Simulation summary

O vacancy in the vicinity of the a-InGaZnO4/a-Al2O3 interface, site with 2 In and 2 Zn neighbors in amorphous InGaZnO4, 6.4 Å away from interface 1 by HSE06 hybrid DFT (remark: one site in one model; the defect moves or rebonds away from this site) → net spin moment (charge state +2) 0.00 μB, shortest distance across the vacancy, Zn-In (charge state +2) 3.19 Å
nitrogen-on-oxygen substitutional defect in InGaZnO4 (amorphous), O site originally coordinated by two Ga at 1.89 and 1.89 Å and one In at 2.20 Å by DD-PBE0 (remark: a learned potential made the glass; not checked against measurements, and a related check on crystals missed; a single hole may be bound too weakly; one site in one model) → transition level below conduction band (+1/0) 1.16 eV, transition level below conduction band (0/-1) 0.98 eV, transition level above valence band (+1/0) 2.19 eV, transition level above valence band (0/-1) 2.37 eV